Simulation summary

## N on O's site in amorphous Ga-Zn oxide (Ga:Zn = 1:1), at an O site originally bonded to Ga at 1.83 Å, Ga at 1.84 Å, Zn at 1.98 Å
HSE06 (relaxed in HSE06) results
remark: a learned potential made the glass; not checked against measurements, and a related check on crystals missed; one site in one model
effective correlation energy U: 1.16 eV

## interstitial O near the interface of amorphous HfO2 on amorphous InGaZn4O7, 3.1 Å into the amorphous InGaZn4O7 from interface 1, bonded to 1 Ga + 1 In + 2 Zn at charge 0, bonded to 1 Ga + 1 In + 2 Zn at charge -2
r2SCAN meta-GGA results
remark: one site in one model; includes a wider rearrangement of the stack; the same calculation in HSE06 missed its lab check
effective correlation energy U (charge -1): -0.11 eV

## an interstitial O2 molecule in amorphous In-Ga-Zn oxide (In:Ga:Zn = 1:4:1), at a site beside a void where it rests at charge 0 as a triplet O2 molecule, with O bonded to no metal, and O bonded to no metal
DD-PBE0 results
remark: a learned potential made the glass; not checked against measurements, and a related check on crystals missed; one site in one model
effective correlation energy U: 0.34 eV

## Si vacancy near the heterointerface of Si$_{0.5}$Ge$_{0.5}$ coherently grown on Si(001), Si side of interface 1, 3.4 Å in, site bound to 4 Si
HSE06 hybrid DFT results
remark: one site in one model; the defect moves or rebonds away from this site; this method missed its lab check
effective correlation energy U (charge 0): 0.54 eV
effective correlation energy U (charge -1): 0.11 eV

## substitutional nitrogen impurity (N_O) in amorphous In-Ga-Zn-O of composition In:Ga:Zn = 10:1:1, In–O bond distances of 2.07, 2.10 and 2.16 Å at this oxygen site before the defect is introduced
HSE06 hybrid DFT results
remark: a learned potential made the glass; not checked against measurements, and a related check on crystals missed; a single hole may be bound too weakly; one site in one model
effective correlation energy U: 1.16 eV

## substitutional nitrogen impurity (N_O) in amorphous In-Ga-Zn-O of composition In:Ga:Zn = 2:1:3, at an O site with original In–O bond lengths of 2.19, 2.22, 2.23 and 2.25 Å
r2SCAN meta-GGA results
remark: a learned potential made the glass; not checked against measurements, and a related check on crystals missed; a single hole may be bound too weakly; one site in one model; includes a lasting rearrangement of the glass
effective correlation energy U: 0.33 eV

## substitutional nitrogen impurity (N_O) in amorphous In-Ga-Zn-O of composition In:Ga:Zn = 4:2:3, at an O position whose bonds measured 1.89 and 1.92 Å to Ga and 2.29 and 2.30 Å to In before the defect was created
r2SCAN meta-GGA results
remark: a learned potential made the glass; not checked against measurements, and a related check on crystals missed; a single hole may be bound too weakly; one site in one model
effective correlation energy U: -0.12 eV

## interstitial H near the interface of monoclinic HfO2(001) on amorphous SiO2, 0.9 Å into the amorphous SiO2 from interface 1, bonded to 1 O at charge +1, bonded to 1 Si at charge -1
HSE06 hybrid DFT results
remark: one site in one model; the H stays a proton, with its electrons on the stack's own atoms; this method missed its lab check
effective correlation energy U (charge 0): -3.14 eV

## SiO$_2$/Si$_{0.5}$Ge$_{0.5}$(001) strained to Si, Si dangling bond (backed by two Si and one Ge, a model of the Pb1 centre) near the interface, z = 1.0 Å into Si$_{0.5}$Ge$_{0.5}$, with z = 0 at interface 1
HSE06 hybrid DFT results
remark: one site in one model; this method failed its lab check on Si and SiC
effective correlation energy U (charge 0): 0.86 eV

## C_i near the SiO$_2$/4H-SiC interface on the polar c-plane faces, C-face (000-1) 4H-SiC/a-SiO$_2$ interface 2, 0.9 Å into the SiO$_2$, 2 O + 1 Si bonds when charged +1, 2 O + 2 Si bonds when charged -2
TASK results
remark: one site in one model; includes a wider rearrangement of the stack; the defect moves or rebonds away from this site; its depth differs with its charge; the same calculation in HSE06 missed its lab check
effective correlation energy U (charge 0): 3.38 eV

## V_O near the a-HfO$_2$/a-InGaZnO$_4$ interface, site in the amorphous InGaZnO$_4$ film, 2.4 Å off interface 1, bonds to 1 gallium, 2 indium and 1 zinc
HSE06 hybrid DFT results
remark: one site in one model; includes a wider rearrangement of the stack; not converged with the cell's size; a lower structure may be missing; this method missed its lab check
effective correlation energy U (charge +1): -1.20 eV

## N on O's site in amorphous In-Ga-Zn oxide (In:Ga:Zn = 2:3:1), at an O site originally bonded to Ga at 1.87 Å, In at 2.12 Å, In at 2.14 Å
HISS results
remark: a learned potential made the glass; not checked against measurements, and a related check on crystals missed; a single hole may be bound too weakly; one site in one model
effective correlation energy U: 0.30 eV

## nitrogen-on-oxygen substitutional defect in InGaZnO$_4$ (amorphous, low density, 4.75 g/cm³), original O-site coordination: 1 Ga + 2 In at 1.82, 2.07 and 2.17 Å, respectively
r2SCAN meta-GGA results
remark: a learned potential made the glass; not checked against measurements, and a related check on crystals missed; a single hole may be bound too weakly; one site in one model
effective correlation energy U: 1.34 eV

## amorphous indium gallium zinc oxide (In:Ga:Zn = 2:1:1 in atomic ratio) with interstitial oxygen, peroxide site, bond lengths at q = 0: O(1)–Ga 2.09 Å, O(1)–In 2.29 Å, O(2)–In 2.18 and 2.19 Å
HSE06 (relaxed in HSE06) results
remark: a learned potential made the glass; not checked against measurements, and a related check on crystals missed; one site in one model
effective correlation energy U: -0.53 eV

## interstitial O$_2$ molecule in amorphous In-Ga-Zn oxide (In:Ga:Zn = 5:1:6), site beside a cavity, triplet O$_2$ when q = 0, no metal–O bond at either end
HISS results
remark: a learned potential made the glass; not checked against measurements, and a related check on crystals missed; one site in one model
effective correlation energy U: 1.13 eV

## V_O near the HfO$_2$/Si(001) interface, 1.0 Å into the amorphous HfO2 from interface 2, the lower (001) face of Si against HfO2, at a site bonded to 1 Hf + 1 Si
r2SCAN meta-GGA results
remark: one site in one model; a lower structure may be missing; the same calculation in HSE06 missed its lab check
effective correlation energy U (charge +1): 0.15 eV

## substitutional N on the O site in amorphous In-Zn-O (In:Zn = 1:2), at an O site with original Zn–O bond lengths of 1.88, 1.92, 1.94 and 2.12 Å
HSE06 (relaxed in HSE06) results
remark: a learned potential made the glass; not checked against measurements, and a related check on crystals missed; one site in one model
effective correlation energy U: 0.27 eV

## an O vacancy near the interface of HfO2/SiO2 on Si(110), 4.8 Å into the amorphous HfO2 from interface 2, the first interface of SiO2 with HfO2, at a site bonded to 3 Hf
HSE06 hybrid DFT results
remark: one site in one model; not converged with the cell's size; a lower structure may be missing; this method missed its lab check
effective correlation energy U (charge +1): 0.32 eV

## O vacancy near the (0001)-oriented 4H-SiC/Al$_2$O$_3$ interface, C-face (000-1) 4H-SiC/a-Al$_2$O$_3$ interface 2, site 5.3 Å into the Al$_2$O$_3$, bonded to 3 Al
TASK results
remark: one site in one model; not converged with the cell's size; a lower structure may be missing; the same calculation in HSE06 missed its lab check
effective correlation energy U (charge +1): -0.66 eV

## substitutional N on the O site in amorphous Ga-Zn-O (Ga:Zn = 1:5), at an O site with original Zn–O bond lengths of 1.82, 2.05, 2.12 and 2.18 Å
HSE06 hybrid DFT results
remark: a learned potential made the glass; not checked against measurements, and a related check on crystals missed; a single hole may be bound too weakly; one site in one model
effective correlation energy U: 0.58 eV

## substitutional nitrogen impurity (N_O) in amorphous In-Ga-Zn-O of composition In:Ga:Zn = 2:1:2, average over sites
r2SCAN meta-GGA results
remark: a learned potential made the glass; not checked against measurements, and a related check on crystals missed; a single hole may be bound too weakly
effective correlation energy U: 0.15 eV

## N on O's site in amorphous In-Ga-Zn oxide (In:Ga:Zn = 2:2:1), at an O site originally bonded to Ga at 1.83 Å, Zn at 1.99 Å, In at 2.18 Å
r2SCAN meta-GGA results
remark: a learned potential made the glass; not checked against measurements, and a related check on crystals missed; a single hole may be bound too weakly; one site in one model
effective correlation energy U: 0.40 eV

## a Si dangling bond (backed by three Si) near the interface of Hf0.5Zr0.5O2/SiO2 on Si(001), 0.7 Å into the Si from interface 4, the lower (001) face of Si against SiO2
HISS results
remark: one site in one model; the same calculation in HSE06 failed its lab check
effective correlation energy U (charge 0): 1.10 eV

## V_O near the a-Al$_2$O$_3$/a-SiO$_2$ interface, z = 5.9 Å into a-SiO$_2$ (z = 0 at interface 1), bonding neighbors: 2 Si
TASK results
remark: one site in one model; not converged with the cell's size; the same calculation in HSE06 missed its lab check
effective correlation energy U (charge +1): 0.37 eV
effective correlation energy U (charge 0): 3.26 eV
effective correlation energy U (charge -1): 0.42 eV

## O interstitial in amorphous In-Zn-O (In:Zn = 1:3), at a site where it rests at charge 0 as a peroxide ion, with O bonded to Zn at 1.98 Å, In at 2.18 Å, and O bonded to Zn at 1.94 Å, Zn at 2.08 Å, In at 2.27 Å
HISS results
remark: a learned potential made the glass; not checked against measurements, and a related check on crystals missed; a single hole may be bound too weakly; one site in one model; includes a lasting rearrangement of the glass
effective correlation energy U: -1.00 eV

## O vacancy near the interface between amorphous Al$_2$O$_3$ and bixbyite In$_2$O$_3$(001), Al$_2$O$_3$ on top, 2.4 Å into the bixbyite In2O3 from interface 1, at a site bonded to 4 In
HISS results
remark: one site in one model; the same calculation in HSE06 missed its lab check
effective correlation energy U (charge +1): -0.18 eV

## V_O near the a-SiO$_2$/a-InGaZnO$_4$ interface, model 2, at a depth of 6.6 Å in amorphous InGaZnO$_4$ from interface 1, with 3 Ga and 1 In nearest neighbors
TASK results
remark: one site in one model; a nearby site is lower; a lower state of another sort isn't counted; a lower structure may be missing; the same calculation in HSE06 missed its lab check
effective correlation energy U (charge +1): -0.65 eV

## near-interface H interstitial in the m-ZrO$_2$(001)/a-SiO$_2$ stack, z = 0.9 Å into a-SiO$_2$ (z = 0 at interface 1), nearest bonded atoms 1 O at q = +1 and 1 Si at q = -1
r2SCAN meta-GGA results
remark: one site in one model; includes a wider rearrangement of the stack; the H stays a proton, with its electrons on the stack's own atoms; its depth differs with its charge; the same calculation in HSE06 missed its lab check
effective correlation energy U (charge 0): -2.24 eV

## amorphous In-Zn-O (In:Zn = 2:1) containing one interstitial O$_2$ molecule, at a site beside a void where it rests at charge 0 as a triplet O2 molecule, with O bonded to Zn at 2.18 Å, In at 2.62 Å, and O bonded to In at 2.59 Å
DD-PBE0 results
remark: a learned potential made the glass; not checked against measurements, and a related check on crystals missed; one site in one model; includes a lasting rearrangement of the glass
effective correlation energy U: 0.96 eV

## O interstitial in amorphous In-Zn-O (In:Zn = 1:1), at a site where it rests at charge 0 as a peroxide ion, with O bonded to Zn at 2.16 Å, In at 2.18 Å, In at 2.30 Å, and O bonded to Zn at 2.16 Å, In at 2.16 Å, In at 2.39 Å
HSE06 (relaxed in HSE06) results
remark: a learned potential made the glass; not checked against measurements, and a related check on crystals missed; one site in one model; a lower form of another sort isn't counted
effective correlation energy U: -1.21 eV

## O interstitial in amorphous In-Zn-O (In:Zn = 5:1), at a site where it rests at charge 0 as a peroxide ion, with O bonded to Zn at 1.98 Å, Zn at 2.05 Å, In at 2.22 Å, and O bonded to Zn at 2.01 Å, In at 2.42 Å, In at 2.44 Å
HSE06 (relaxed in HSE06) results
remark: a learned potential made the glass; not checked against measurements, and a related check on crystals missed; one site in one model; includes a lasting rearrangement of the glass
effective correlation energy U: -1.04 eV

## N on O's site in amorphous In-Ga-Zn oxide (In:Ga:Zn = 4:1:1), at an O site originally bonded to In at 2.05 Å, In at 2.18 Å, In at 2.26 Å, In at 2.46 Å
HSE06 (relaxed in HSE06) results
remark: a learned potential made the glass; not checked against measurements, and a related check on crystals missed; one site in one model
effective correlation energy U: 0.32 eV